With PBEsol, we obtain for Pb<sub>2</sub>SnTe<sub>4</sub>Zn (C2/m) a lattice constant a of 14.72 Å, a lattice constant b of 4.364 Å, a lattice constant c of 7.553 Å, a density of 7.696 g/cm³, a mean distance to the nearest neighbour of 3.003 Å and a β of the conventional cell of 99.56 °.